* PtSc₆O₁₂ (R3̄, #148): r2SCAN mean Pt Bader volume 11.3 Å3, mean Sc Bader volume 8.5 Å3, mean O Bader volume 12.8 Å3
* NaAuH₃ (P1̄, #2): r2SCAN+rVV10 H–H nearest-neighbor distance 0.78 Å, nearest-neighbour bond length d(Au–H) 1.64 Å, nearest-neighbour bond length d(Na–H) 2.22 Å
* NiTeO₄ (P2/m, #10): r2SCAN+U+rVV10 shifted to the HSE06 gap computed excess of the optical onset over the energy gap 0.92 eV, direct absorption edge (α = 10 μm⁻¹) 4.73 eV, absorption coefficient at 589 nm from direct transitions 0.00 per μm, photovoltaic efficiency limit of a 0.5 μm film from direct optical transitions 2.2 %
* ThPdIn (P6̄2m, #189): r2SCAN main component Vzz of the EFG tensor at Th -11.7 ×10²¹ V/m², Th quadrupolar asymmetry parameter ηQ 0.24, magnitude of the Th quadrupole coupling constant 877 MHz, frequency of the uppermost Th NQR line 260 MHz, main component Vzz of the EFG tensor at In 6.39 ×10²¹ V/m², In quadrupolar asymmetry parameter ηQ 0.31
* C₈H₂₀AgBiI₅N (P1̄, #2): r2SCAN+rVV10 volume per atom 14.0 Å³ per atom
* Ba₂Ca₂Sb₂F (I4/mmm, #139): r2SCAN+rVV10 per-atom electron population of the occupied F(2p) states 5.8, centre of gravity of the occupied F 2p states with respect to the Fermi energy -8.66 eV
* Ba2HTeF (I-4m2): r2SCAN+rVV10 mean Ba Bader volume 26.7 Å3, mean H Bader volume 13.0 Å3, mean Te Bader volume 49.8 Å3, mean F Bader volume 15.4 Å3
* LaIrSn2 (Immm): r2SCAN nearest-neighbour bond length d(Ir–Sn) 2.65 Å, nearest-neighbour bond length d(La–Sn) 3.22 Å, nearest-neighbour bond length d(La–Ir) 3.45 Å
* Pb₂LuAl₃O₈ (Pn3̄m, #224): r2SCAN + spin-orbit coupling spin-orbit-induced spin splitting in the valence band 0.00 meV, α (VB spin splitting) 0.00 eV Å, spin splitting of the conduction band 0.00 meV, conduction band spin splitting parameter αc 0.00 eV Å
* AuIn₂Se (Cmc2₁, #36): r2SCAN+rVV10 nearest-neighbour bond length d(Au–In) 2.68 Å, nearest-neighbour bond length d(In–Se) 2.69 Å
* (HCl)₂(Br₂) (P1̄, #2): r2SCAN+rVV10 per-atom electron population of the occupied H(1s) states 0.4, band center ε_1s − E_VBM of occupied H states -5.49 eV, per-atom electron population of the occupied Br(4p) states 5.0, band center ε_4p − E_VBM of occupied Br states -1.85 eV, per-atom electron population of the occupied Cl(3p) states 5.3, band center ε_3p − E_VBM of occupied Cl states -2.48 eV
* Co₁₀SnB₃ (Fm3̄m, #225): r2SCAN ΔHf -0.04 eV atom⁻¹
* RbZn₄SbO₇ (P6₃mc, #186), Sb-121 Moessbauer spectrometry: r2SCAN δ(Sb) relative to InSb 7.74 mm/s, signed quadrupole coupling constant (QCC) of Sb -0.28 mm/s, main component Vzz of the EFG tensor at Sb 0.63 ×10²¹ V/m², Sb quadrupolar asymmetry parameter ηQ 0.00
* KSnF₃ (potassium trifluorostannate(II)) (P1̄, #2): r2SCAN elastic modulus c24 0.7 GPa, elastic modulus c25 1.5 GPa, elastic modulus c26 -1.3 GPa, elastic modulus c34 -1.3 GPa, elastic modulus c35 0.8 GPa, elastic modulus c36 0.8 GPa
* Y₂AgCuO₄ (P6̄m2, #187): r2SCAN elastic modulus c11 185 GPa, elastic modulus c12 65.4 GPa, elastic modulus c13 85.3 GPa, elastic modulus c33 275 GPa, elastic modulus c44 11.2 GPa
* Ba3Au2Bi2 (C2/m): r2SCAN+rVV10 mean net atomic charge of Ba from Bader analysis 1.28 e, mean net atomic charge of Au from Bader analysis -0.81 e, mean net atomic charge of Bi from Bader analysis -1.10 e